Calculated properties

Within AM05, Ir₃V₂ (I4/mmm) is found to have an E_f of -0.20 eV atom⁻¹.

Within r²SCAN+rVV10, Mg₅CaSe₆ (Cm) (remark: doubtful: it includes the strain energy of another functional's geometry) is found to have an excess enthalpy over a mechanical mixture of F4̄3m MgSe and F4̄3m CaSe of 16.13 meV atom⁻¹.

SrCaPd2Zn (Imm2) was studied in HSE06 hybrid DFT, where its atomic volume equals 23.1 Å3/atom.

InCu (P6₃/mmc) was studied in DFT (PBEsol), where its lowest zone-centre optic mode frequency (negative when imaginary) equals 106.2 cm⁻¹.